Q: What does ωB97M-V//r2SCAN+rVV10 give for the reaction O-H* + PCl3 → O-PCl2* + HCl on amorphous HfO2 with 6.7 OH per nm² (1.19 nm² cell) (remark: r2SCAN+rVV10 missed its lab check on barriers; one patch of a glass that a learned potential made; other bonds change too)?
A: The activation barrier from the adsorbed state is 0.72 eV and the E_TS − E(separated reactants) is -0.15 eV.

Task: estimate the r2SCAN+rVV10 result for the etch step *NH + HBr(g) → Br (on 1 Ti) + *NH-H (HBr splitting its H-Br bond; once the site has reacted with 1 HBr) on bare TiN(100) (1.16 nm² cell) (remark: not checked against measurements).
Answer: activation energy from the adsorbed state 0.57 eV, transition-state energy vs. reactants at infinite separation -0.18 eV and E_b,rev 0.49 eV

Task: estimate the HSE06-D3(BJ)//r2SCAN+rVV10 result for the etch step (*O)3Si(OH) + HF(g) + NH3(g) → (*O)2SiF(OH) + *OH + NH3(g) (HF breaking the Si-O back bond, with NH3 as the proton's relay) on α-quartz SiO2(10-10) with 7.6 vicinal silanols per nm² (1.31 nm² cell) (remark: r2SCAN+rVV10 missed its lab check on barriers).
Answer: activation energy from the adsorbed state 1.58 eV, relative TS energy (separated reactants = 0) 0.26 eV and backward activation energy E_a,b (adsorbed products as reference) 0.25 eV

Q: What does RPBE//r2SCAN+rVV10 give for the reaction N2H4 → NHNH2* + H* (dissociative adsorption) on bare Si(100), with buckled dimers (p(2×2)) (1.18 nm² cell) (remark: r2SCAN+rVV10 missed its lab check on barriers)?
A: The activation energy from the adsorbed state is 0.83 eV, the relative energy of the TS (separated reactants = 0) is -0.26 eV and the E_a (reverse) is 1.16 eV.

Q: What does rev-vdW-DF2//r2SCAN+rVV10 give for the reaction O-H* + HfCp(OMe)3 → O-Hf(C5H5)(OMe)2* + MeOH (HfCp(OMe)3 = (cyclopentadienyl)trimethoxohafnium) on non-crystalline Al₂O₃ with 7.2 surface OH groups per square nanometer (1.11 nm² cell) (remark: r2SCAN+rVV10 missed its lab check on barriers; a lower path may exist; one patch of a glass that a learned potential made; the slab has a lower form)?
A: The activation barrier from the adsorbed state is 0.17 eV and the E_TS − E(separated reactants) is -1.47 eV.

Q: What does rev-vdW-DF2//r2SCAN+rVV10 give for the reaction Hthd → thd* + H* (by O-H scission; Hthd = 2,2,6,6-tetramethyl-3,5-heptanedione (enol)) on bare Ru(0001) (1.57 nm² cell) (remark: r2SCAN+rVV10 missed its lab check on barriers)?
A: The activation barrier from the adsorbed state is 0.70 eV and the E_TS − E(separated reactants) is -1.19 eV.

Task: estimate the HSE06-D3(BJ)//r2SCAN+rVV10 result for the reaction SiMe3(NMe2) → SiMe3* + NMe2* (SiMe3(NMe2) = (dimethylamino)trimethylsilane) on hydroxylated w-ZnO(0001) with 5.6 bridging OH nm⁻² (1.08 nm² cell) (remark: r2SCAN+rVV10 missed its lab check on barriers; includes a rearrangement of the surface; the polar slab has an unscreened field; the saddle may be that of another motion).
Answer: activation barrier from the adsorbed state 0.56 eV

Q: What does r2SCAN+rVV10 give for the reaction SiHCl3(g) → SiHCl2* + Cl* (dissociative adsorption) at the two atoms of one dimer (bare Si and bare Si) on Si₀.₅Ge₀.₅(001)-(2×1) with H background coverage around the reaction site (2.46 nm² cell) (remark: this method missed its lab check on barriers; one random arrangement of the alloy)?
A: The activation energy from the adsorbed state is 0.26 eV, the saddle-point energy relative to the separated reactants is -0.15 eV, the energy barrier of the reverse step is 2.29 eV and the ΔE‡_overall, largest rise from any state to a subsequent one is 0.26 eV.

Q: What does HSE06-D3(BJ)//r2SCAN+rVV10 give for the reaction SiH2Cl2(g) + H* → SiH2Cl* + HCl(g) (exchange with a surface group; the two bonds swap partners) at a surface Ge atom on H-covered Ge(111) (1.25 nm² cell) (remark: not checked against measurements)?
A: The activation energy from the adsorbed state is 1.89 eV, the saddle-point energy relative to the separated reactants is 1.55 eV, the energy barrier of the reverse surface reaction, from adsorbed products is 1.50 eV and the ΔE‡_overall, largest rise from any state to a subsequent one, desorption step included is 1.89 eV.

Task: estimate the ωB97M-V//r2SCAN+rVV10 result for the reaction N-H* + BuCHCH2 → N-(BuCHCH2·H)* (BuCHCH2 = 1-hexene) on amorphous Si₃N₄ surface with 4.3 NH₂ nm⁻² and 4.3 NH nm⁻² (1.16 nm² cell) (remark: r2SCAN+rVV10 missed its lab check on barriers; its edge-sharing tetrahedra may be unusually reactive; one patch of a glass that a learned potential made; the slab has a lower form).
Answer: activation barrier from the adsorbed state 2.42 eV and E_TS − E(separated reactants) 1.70 eV

Task: estimate the RPBE//r2SCAN+rVV10 result for the ligand transfer F* + HBr → Br* + HF, which hands Br to the added Al atom (originally bonded to 5 F) on α-AlF3(01-12) with one added AlF3 unit (1.92 nm² cell) (remark: r2SCAN+rVV10 missed its lab check on barriers; the barrier may be largely the molecule's release from another site).
Answer: activation energy from the adsorbed state 1.13 eV, transition-state energy vs. reactants at infinite separation 0.88 eV and transition-state energy relative to the adsorbed products 0.56 eV

Task: estimate the RPBE//r2SCAN+rVV10 result for the reaction RuCp2 → Ru(C5H5)* + C5H5* (dissociative adsorption) on pristine W(110) surface (1.13 nm² cell) (remark: r2SCAN+rVV10 missed its lab check on barriers; a lower path may exist; the saddle may be that of another motion).
Answer: activation energy from the adsorbed state 1.13 eV, saddle-point energy relative to the separated reactants 1.72 eV, energy barrier of the reverse step 4.15 eV and ΔE‡_overall, largest rise from any state to a subsequent one 1.72 eV